Crystal & Symmetry & Theory & Result \\
\hline
ordered Mg$_{0.5}$Zn$_{0.5}$Se & R3m, No. 160 & r2SCAN+rVV10 & VB1–VB2 splitting 0.00 eV \\
AlCaIn$_2$Pd$_4$ & R-3m, No. 166 & DFT (r2SCAN) & 3p-projected electron count per Al site in the occupied bands 2.0; normalized first moment of the occupied Al 3p projected density of states about E$_F$ -4.06 eV \\